Computed values

compound, symmetry, functional, result
tetragonal ZrMnSi, P4/nmm, r²SCAN+rVV10, density 6.11 g/cm³; energy above competing phases 49 meV/atom; cohesive energy 5.49 eV/atom; states at Fermi level 0.58 per eV per atom
orthorhombic CsSmMnSe3, Cmcm, r²SCAN+rVV10, density 5.13 g/cm³; energy above competing phases -2 meV/atom